DFT results

## thermal ALD cycle RhCl3 / purge / NH3 / purge for Rh on Rh(111), doses: 10 Pa for 2 s then 100 Pa for 10 s, with 5 s purges
a mean-field microkinetic model on rev-vdW-DF2 (worse than guessing on published processes) results
remark: this model missed its lab check; depends on steps whose barriers are unknown; by-products leave only because the model's crowding weakens their binding; unlimited, CVD-like growth from an endless supply of gas; growth may be false, as a reactant would probably just condense
net Rh growth per cycle (300 °C): 3.2 atoms/nm²
net Rh growth per cycle (400 °C): 84 atoms/nm²

## H/Si0.5Ge0.5(100)-(2×1) with 1 H on every dimer atom, reaction Si-H* + SiH3(NiPr2) → Si-SiH3* + HNiPr2 (ligand exchange on a hydrogen-ended surface), surface supercell of 1.22 nm²
HSE06-D3(BJ)//r2SCAN+rVV10 results
remark: not checked against measurements; one random arrangement of the alloy; the by-product is still bonded
reaction energy (from the separated reactants to the adsorbed products, before desorption): -0.26 eV
desorption energy of the gaseous product: 0.07 eV